Crystal & Space group & System & Functional & Remark & Result \\
\hline
MgHg4S5 & R3m & - & GGA-PBE & doubtful: the gap is so narrow that the bands may be inverted & harmonic mean of the directional hole effective masses 0.095 m_e \\
trigonal SnVS4 & P3m1 & under biaxial strain of -2.25% in the (0001) plane & PET-OMat-S+D3(BJ) (machine-learned potential) & - & strain energy Es 9.146 meV per atom; average in-plane normal stress (+ tensile, − compressive) -3.350 GPa \\
trigonal Zn2CdSe3 & P3m1 & - & LDA & - & elastic tensor component C33 117.6 GPa; elastic tensor component C44 21.10 GPa; νH 0.332; polycrystalline longitudinal elastic wave velocity vl 4.167 km/s; transverse sound velocity vt of the polycrystalline aggregate 2.091 km/s; Debye temperature (elastic) 243.3 K \\
Ge3Si & P3m1 & -1.5% uniaxial strain along [0001] & rSCAN & - & volume 21.9 Å^3/atom \\